Simulation summary

When a nanosheet of ZrTeHI in R3m, #160 (1 ML) is calculated with HISS (remark: doubtful), the IP is 4.95 eV.
We ran r²SCAN+rVV10 on the (11-20) surface of RbKZn2P2 in P-3m1 (6.1 Å film) and found that its IP is 3.99 eV.
We ran r²SCAN+D3(BJ)-ATM on Au substituting for Cu in a sheet of Cu2SnCl6 (1 in 8) and found that its IP is 6.04 eV.
When the (100) surface plane of ordered Ge0.25Si0.75 in P-4m2, #115 (d_slab = 9.7 Å, hydrogen termination) is calculated with r²SCAN, the IP is 4.72 eV.
We ran r²SCAN on the (110) surface plane of ZrPbO4 in I4_1/a, #88 (3.7 Å slab) and found that its IP is 6.90 eV.
We ran PBEsol on the neutral Vac_{S} defect (site 2 of 3) in a sheet of Bi5SbS3Te6 (30-atom simulation cell) (remark: doubtful) and found that its IP is 4.77 eV.
We ran PBEsol on the (110) surface plane of chalcopyrite CuGaSe2 in I-42d, #122 (7.9 Å slab) and found that its IP is 5.18 eV.
When a nanosheet of Po2Bi2S in R-3m, #166 (2-layer-thick film) is calculated with HSE06+D3, the IP is 5.07 eV.
When the (100) surface plane of ScCuOS in P4/nmm, #129 (14.4 Å slab) is calculated with r²SCAN+D3(BJ)-ATM (remark: doubtful: the cells may differ in a second way, such as a distortion that only some of them made, so their differences needn't come from the stated change), the IP is 4.23 eV.
We ran r²SCAN+D3(BJ) on a sheet of ScSiSe3 in R-3 (1 layer) and found that its IP is 6.49 eV.
We ran LDA on the (010) surface plane of In3P2As in Cc, #9 (6.3 Å slab) and found that its IP is 5.29 eV.
We ran GAM on a nanosheet of CoSb2F12 in P-1, #2 (1 ML) and found that its IP is 7.93 eV.
We ran rev-vdW-DF2 on a nanosheet of ordered W0.5Mo0.5O3 in Pm, #6 (1 ML) (remark: doubtful) and found that its IP is 8.40 eV.
When the (11-20) surface of MgPbF6 in R-3 (13.3 Å film) is calculated with r²SCAN+SOC, the IP is 9.67 eV.
When the (100) surface plane of CaVAs2O8 in C2/m, #12 (8.0 Å slab) is calculated with HSE06, the IP is 7.93 eV.
When the (001) surface plane of RbNaCdO2 in C2/c, #15 (7.2 Å slab) is calculated with HSE12s, the IP is 4.51 eV.
When the (11-20) surface plane of Pb2SnSSe2 in P-3m1, #164 (4.2 Å slab) is calculated with LDA, the IP is 4.81 eV.
We ran r²SCAN+SOC on the (010) surface plane of BaCuBiSe3 in P2_1/m, #11 (6.2 Å slab) and found that its IP is 4.35 eV.
When the (010) surface plane of In2B2PAs3 in Cm, #8 (9.3 Å slab) is calculated with HSE12s, the IP is 4.64 eV.
We ran PBEsol on the (11-20) surface plane of MgPb3S4 in R-3m, #166 (8.1 Å slab) and found that its IP is 4.85 eV.
We ran r²SCAN on the (11-20) surface plane of LiVSe2 in R3m, #160 (16.8 Å slab) and found that its IP is 4.68 eV.
We ran BLYP on the (100) surface plane of CdZn2SSe2 in I-4m2, #119 (10.0 Å slab) and found that its IP is 5.39 eV.
When a nanosheet of VCdI4 is calculated with PBEsol, the IP is 4.63 eV.
When the (100) surface of α-cristobalite GeO2 in P41212 (7.5 Å film) is calculated with PBEsol, the IP is 7.56 eV.
We ran HSE06 on the (110) surface of CsZnI3 in C2/m (8.2 Å film) and found that its IP is 6.68 eV.
We ran PBEsol on the (010) surface plane of TlGeI3 in Pnma, #62 (4.3 Å slab) and found that its IP is 5.84 eV.
We ran r²SCAN+rVV10 on the (100) surface plane of MgC2 in P4_2/mnm, #136 (15.7 Å slab) and found that its IP is 6.47 eV.
We ran TASK on the (11-20) surface plane of Sr2Au2PAs in P-6m2, #187 (6.6 Å slab) and found that its IP is 3.64 eV.
When a nanosheet of RhSbSe4 in C2/m, #12 (4-layer-thick film) is calculated with HISS+SOC, the IP is 6.14 eV.
When the (001) surface plane of LuAlO3 in Pnma, #62 (5.1 Å slab) is calculated with r²SCAN-L, the IP is 5.69 eV.
When the (110) surface plane of Cu2O3 in Fdd2, #43 (14.9 Å slab) is calculated with LDA, the IP is 7.42 eV.
We ran vdW-DF-C09 on the (100) surface plane of MgBiS2Br in C2/m, #12 (12.6 Å slab) and found that its IP is 5.28 eV.